Er2FeGa8 (P4/mmm): calculated and measured properties

### Lattice constant c
| source | value | notes |
|---|---|---|
| measured | 11.05 Å | Ho2CoGa8 type |
| DFT (PBE) | 11.12 Å | calculated |

### Lattice constant a
| source | value | notes |
|---|---|---|
| measured | 4.221 Å | Ho2CoGa8 type |
| DFT (PBE) | 4.223 Å | calculated |